{"compound": "KInMoWO8", "space_group": "P3m1", "method": "r²SCAN", "density [g/cc]": 4.373, "⟨dNN⟩ [Å]": 1.882, "lattice parameter along the a axis [Å]": 5.844, "unit-cell parameter c [Å]": 7.210, "mean Mo–neighbor distance (4 nearest neighbors) [Å]": 1.765, "mean W–neighbor distance (4 nearest neighbors) [Å]": 1.775}
{"compound": "Ga3IrMg3Ge2", "space_group": "P-62m", "method": "r²SCAN", "phonon-limited in-plane resistivity ρab at room temperature [μΩ-cm]": 23.71, "c-axis ρe-ph at room temperature [μΩ-cm]": 19.29, "electron-phonon coupling constant λ": 0.577, "electron mean free path at room temperature [nm]": 6.432}
{"compound": "Co5Rh", "space_group": "P4/mmm", "method": "GGA-PBEsol", "B0 [GPa]": 239}
{"compound": "AlNi2Ti", "space_group": "Fm-3m", "method": "EAM (force field)", "minimum optical phonon frequency ω_min at the Γ point (imaginary modes negative) [cm⁻¹]": 169.0}
{"compound": "ScCd2Ge", "space_group": "P4/mmm", "system": "on the lattice of Mg2ScGe", "method": "r²SCAN", "intrinsic resistivity at 300 K [μΩ-cm]": 10.8}
{"compound": "ZrGe2CuN", "space_group": "P4/mmm", "method": "r2SCAN+SOC", "ΔHf [eV per atom]": 0.12}
{"compound": "BiCa2LiO", "space_group": "P4/mmm", "method": "r2SCAN50", "calculated smallest direct gap [eV]": 3.093}
{"compound": "Ni5Mn", "space_group": "Cmmm", "system": "+2.25% shear strain between [100] and [010]", "method": "HISS", "calculated Eg [eV]": 0.00}